Simulation summary

Task: estimate the PBEsol, for the best-conducting or the mean polarisation result for SrCd₄ in #139 (wavelength: 300, thickness: 10).
Answer: Epl of the lowest plasmon mode (best-conducting or average polarization) 7.82 eV

Task: estimate the HSE result for InCl₃ in #193.
Answer: theoretical E_gap 4.7 eV

Q: What does r²SCAN give for BaHg2P2 in P-3m1?
A: The crystal density is 7.70 g/cm³, the formation energy with respect to competing phases is 116 meV/atom, the atomization energy per atom is 2.44 eV/atom and the DOS at the Fermi level is 0.03 per eV per atom.

Q: What does r²SCAN give for TaH3As2O9 in C2?
A: The volume is 11 Å3/atom.

Q: What does r²SCAN+U give for InCrO₃ in #148?
A: The crystal density is 6.36 g/cm³.

Task: estimate the r²SCAN+rVV10 result for NaB2N2 in P21.
Answer: heat of formation -1.0 eV/atom

Q: What does r²SCAN give for BaSrO2 in Fd-3m?
A: The electron band mass is 0.56 mₑ.

Q: What does r²SCAN give for fluorite-type PtIn₂?
A: The fraction of incident solar radiation absorbed by a flat surface is 24 %, the localized surface plasmon resonance quality factor −ε1/ε2 at 633 nm is 2.20, the reflectance R at λ = 633 nm is 80 %, the daylight transmittance at a film thickness of 10 nm is 53 %, the polarization-dependent reflectance difference (633 nm) is 0 points and the second-highest principal plasma energy divided by the highest is 1.

Q: What does phonons alone in PBEsol, at 300 K give for CsCu₂S₂ in #139?
A: The electron MFP at 300 K is 5.8 nm.

Task: estimate the r²SCAN result for Ti7C in P-3m1.
Answer: heat of formation -0.2 eV/atom

Task: estimate the r²SCAN result for alpha-Na2S2 in P-62m.
Answer: crystal density 2.05 g/cm³, formation energy with respect to competing phases -13 meV/atom and atomization energy per atom 3.02 eV/atom
In experiments on Na2S2 (P-62m), the density is 2.01 g/cm³ (α, Na2O2 type).

Task: estimate the r²SCAN+rVV10 result for Ag4CuI4Br in I-4.
Answer: low-frequency dielectric constant 7

Q: What does GGA-PBEsol give for Ba₄Pd₃Si₅ in #146?
A: The smallest unscreened plasma frequency for any polarisation direction is 1.88 eV, the free-carrier plasma frequency along the direction where it is highest is 1.89 eV, the √⟨v_F²⟩ is 2.78 10⁵ m/s, the ρλ figure of merit is 40.8 10⁻¹⁶ Ω m², the ρ × λ (best axis) is 38.6 10⁻¹⁶ Ω m² and the worst-axis ρλ product is 42.0 10⁻¹⁶ Ω m².

Q: What does HSE give for LiSbS2 in I41/amd?
A: The crystal density is 4.00 g/cm³.

Q: What does r²SCAN+rVV10, for the best-conducting or the mean polarisation give for Li5Al6H4 in P-3m1 (wavelength: 633, thickness: 10)?
A: The Epl of the lowest plasmon mode (best-conducting or average polarization) is 15.23 eV.

Q: What does r²SCAN give for Zr3O in R-3c?
A: The electrical resistivity at 300 K is 57 micro-ohm cm.